Computed values

lithium thallium selenide (LiTlSe2) (I-42d), In_{Tl} center, 1 in every 8 substituted; DFT (LDA); calculated widest band gap in the vicinity of the Fermi level: 0.798 eV; calculated highest occupied to lowest unoccupied eigenvalue gap: 0.798 eV